Q: What does DFT-PBEsol give for CSnY₂ (space group #194)?
A: The lowest optical-branch frequency at the BZ center (negative for an imaginary mode) is 52.02 1/cm.

Q: What does MACE-MPA-0 (machine-learned potential) give for CrCo5 (space group C2/m)?
A: The lowest optical-branch frequency at the BZ center (negative for an imaginary mode) is 161.6 1/cm.

Q: What does SevenNet-0 (machine-learned potential) give for RhTi₃Zn₂ (space group #99)?
A: The lowest optical-branch frequency at the BZ center (negative for an imaginary mode) is 79.72 1/cm.

Q: What does PET-MAD-S 1.6 (machine-learned potential) give for CsH₄KPd (space group #119)?
A: The lowest optical-branch frequency at the BZ center (negative for an imaginary mode) is 22.57 1/cm.

Task: estimate the DFT-PBEsol result for BaGaAl (space group P-6m2).
Answer: lowest optical-branch frequency at the BZ center (negative for an imaginary mode) 85.59 1/cm

Task: estimate the DFT-PBEsol result for AlP₃ (space group #166).
Answer: lowest optical-branch frequency at the BZ center (negative for an imaginary mode) 136.2 1/cm

Q: What does DFT-PBEsol give for Th2Pd2In (space group P4/mbm)?
A: The lowest optical-branch frequency at the BZ center (negative for an imaginary mode) is 64.10 1/cm.

Task: estimate the rVV10 result for Zr2TiSnTe8 (space group P2/m).
Answer: lowest optical-branch frequency at the BZ center (negative for an imaginary mode) 35.20 1/cm

Q: What does DFT-PBEsol give for CuIr₂Si₃Sr₂ (space group #38)?
A: The lowest optical-branch frequency at the BZ center (negative for an imaginary mode) is 96.76 1/cm.

Q: What does MACE-MPA-0 (machine-learned potential) give for AgPd₅Zn₄ (space group #123)?
A: The lowest optical-branch frequency at the BZ center (negative for an imaginary mode) is 49.22 1/cm.

Q: What does PET-OMat-S (machine-learned potential) give for Co3In2O8 (space group C2/m)?
A: The lowest optical-branch frequency at the BZ center (negative for an imaginary mode) is -104.6 1/cm.

Task: estimate the SevenNet-l3i5 (machine-learned potential) result for RbAlO2 (space group I-42d).
Answer: lowest optical-branch frequency at the BZ center (negative for an imaginary mode) 60.92 1/cm

Q: What does MACE-MPA-0 (machine-learned potential) give for LaY4As5 (space group C2/m)?
A: The lowest optical-branch frequency at the BZ center (negative for an imaginary mode) is 82.11 1/cm.

Task: estimate the DFT-r2SCAN result for MnTiW₂ (space group #216).
Answer: lowest optical-branch frequency at the BZ center (negative for an imaginary mode) 189.0 1/cm

Q: What does MACE-MPA-0 (machine-learned potential) give for Au₄Ga₂Y₃ (space group #12)?
A: The lowest optical-branch frequency at the BZ center (negative for an imaginary mode) is 36.69 1/cm.

Q: What does DFT-PBEsol give for B₂Ta (space group #141)?
A: The lowest optical-branch frequency at the BZ center (negative for an imaginary mode) is 148.3 1/cm.

Task: estimate the DFT-PBEsol result for BiCaMg₂P (space group #156).
Answer: lowest optical-branch frequency at the BZ center (negative for an imaginary mode) 101.8 1/cm

Q: What does DFT-PBEsol give for AuGaS₂ (space group #9)?
A: The lowest optical-branch frequency at the BZ center (negative for an imaginary mode) is 57.31 1/cm.

Q: What does DFT-PBEsol give for CrPd5Au6 (space group Immm) (remark: not the ground state)?
A: The lowest optical-branch frequency at the BZ center (negative for an imaginary mode) is 72.37 1/cm.

Task: estimate the PET-OMat-S (machine-learned potential) result for CCoFeGe₂La₂ (space group #8).
Answer: lowest optical-branch frequency at the BZ center (negative for an imaginary mode) 95.96 1/cm

Q: What does PET-MAD-S 1.6 (machine-learned potential) give for Br₅Cs₂ITi (space group #107)?
A: The lowest optical-branch frequency at the BZ center (negative for an imaginary mode) is 24.97 1/cm.

Q: What does DFT-PBEsol give for MnTa₄ (space group #87)?
A: The lowest optical-branch frequency at the BZ center (negative for an imaginary mode) is 120.5 1/cm.

Task: estimate the PET-MAD-S 1.6 (machine-learned potential) result for Zr3InC (space group C2/m).
Answer: lowest optical-branch frequency at the BZ center (negative for an imaginary mode) 87.35 1/cm

Q: What does PET-OMat-S (machine-learned potential) give for Hf4SnC2Se (space group P-6m2)?
A: The lowest optical-branch frequency at the BZ center (negative for an imaginary mode) is 59.11 1/cm.